| compound | space group | case | functional | remark | result |
|---|---|---|---|---|---|
| BaSrRhGe | R3m | - | PET-OMat-S (machine-learned potential) | - | elastic constant C11 44.75 GPa; elastic constant C12 22.64 GPa; elastic constant C13 -0.09 GPa; elastic constant C33 -0.12 GPa; elastic constant C44 -0.02 GPa |
| PtSnSe₃ | P1 | Cm ordering | r2SCAN+rVV10 | - | calculated band gap 0.0 eV |
| CuBS₂ | P2₁ | +0.75% [001] uniaxial strain | v2-sregTM | doubtful | hole mass (harmonic mean over directions) 1.700 m_e |
| ordered Ta₀.₅Nb₀.₅Au₃Zn₂ | P4/mmm | at a pressure of 5 GPa | PBEsol | - | density of states within about 0.4 eV of the Fermi level 0.403 states/eV per atom |
| MgSn3 | P4/mmm | - | LDA | - | volume 24 Å³ per atom |
| TiTaO4 | I41/a | at 20 GPa | PBEsol | - | magnetic moment 0.2 μB per atom |
| Pb₂Sn₂HgS₅ | Cm | +0.5% equibiaxial strain in (001) | HSE06 | - | calculated band gap 1.0 eV |
| Pb2MgSbBi | Cmc21 | - | PBEsol | - | volume 30 Å³ per atom |